When In on Hf's site next to Si on Hf's site in monoclinic HfO2 (space group P21/c) (charge 0, spin 1/2, about C1 symmetry, nucleus: O with 1 Si at 1.73 Å and 1 Hf at 2.22 Å, with the most spin) is calculated with r2SCAN on HSE06 geometries (remark: a lower, rearranged state exists), the ¹⁷O quadrupole coupling constant is 7.99 MHz and the spin-up minus spin-down electron count in the atom's Voronoi cell is 0.488 electrons.